Calculated properties

compound	system	theory	remark	result
perovskite CaTiO3 with 6 Sn for Ti in 8 formula units	one quasi-random cell, stress-free, space group P21	r2SCAN+rVV10	not checked against measurements	maximum O displacement from the ideal position 0.66 Å
anatase TiO2 with 1 Y for Ti and 1 Ta for Ti in 16 formula units	lowest arrangement found, stress-free, space group P1	r2SCAN+rVV10	not checked against measurements	maximum O displacement from the ideal position 0.25 Å
SrTiO3 (perovskite, 8 f.u. cell, 4 Ba in place of Sr)	one quasi-random cell, (001) film at 0% biaxial strain, space group Cc	r2SCAN+rVV10	not checked against measurements; for one orientation of the dopants	maximum O displacement from the ideal position 0.06 Å
perovskite (SrTiO3)_4 containing 1 Sr-site La and 1 O-site N	most favorable arrangement found, P1 symmetry, no external stress	r2SCAN+rVV10	not checked against measurements	maximum O displacement from the ideal position 0.32 Å; maximum N displacement from the ideal position 0.10 Å